Computed values

| Crystal | System | Theory | Remark | Bader charge of the reacting O atom at the transition state [e] | Bader charge of the reacting H atom at the transition state [e] | Bader charge of the reacting In atom at the transition state [e] | Bader charge of the reacting C atom at the transition state [e] |
|---|---|---|---|---|---|---|---|
| α-cristobalite SiO2(101) bearing 2.4 OSiMe3 groups and 2.4 OH groups per nm² | reaction O-H* + InMe3 → O-InMe2* + CH4 (first ligand exchange), 1.63 nm² cell | r²SCAN+rVV10 | charges from the smooth valence density | -1.48 | 0.50 | 1.32 | -0.55 |